Ba1 O2 S1 Si1 (space group P4/mmm); PBE+D3 (remark: doubtful); electronic DOS in a window of about ±0.2 eV centered on the Fermi energy 0.141 states/eV per atom
Ga1 Ir2 Sb1 (space group P-6m2); r2SCAN; electronic DOS in a window of about ±0.2 eV centered on the Fermi energy 0.374 states/eV per atom; ⟨vF⟩ 7.792 10⁵ m/s
Mn3 N1 Rh1 (space group Pm-3m), +2.4% (001) biaxial strain; r2SCAN (remark: doubtful); electronic DOS in a window of about ±0.2 eV centered on the Fermi energy 1.363 states/eV per atom
Ge4 Pb1 (space group I-4m2), +1.2% (001) biaxial strain; optB88-vdW (remark: doubtful); electronic DOS in a window of about ±0.2 eV centered on the Fermi energy 0.158 states/eV per atom
B2 Li1 Zn1 (space group P-6m2), pressurized to 6 GPa; WC; electronic DOS in a window of about ±0.2 eV centered on the Fermi energy 0.145 states/eV per atom
Al2 Mo1 (space group I4/mmm); PBEsol; electronic DOS in a window of about ±0.2 eV centered on the Fermi energy 0.901 states/eV per atom; ⟨vF⟩ 3.073 10⁵ m/s
Hf1 N5 Nb2 Zr2 (space group R3m); PBEsol; electronic DOS in a window of about ±0.2 eV centered on the Fermi energy 0.363 states/eV per atom
Ni2SnBi (space group P-6m2); PBEsol; electronic DOS in a window of about ±0.2 eV centered on the Fermi energy 0.543 states/eV per atom; direction-averaged Drude plasma frequency 6.001 eV; Drude ħω_p (ab-plane component) 6.565 eV; bare c-axis plasma frequency ωp,c 4.673 eV; directionally averaged resistivity–mean free path product 9.840 10⁻¹⁶ Ω m²; product of resistivity and electron mean free path in the ab plane 8.265 10⁻¹⁶ Ω m²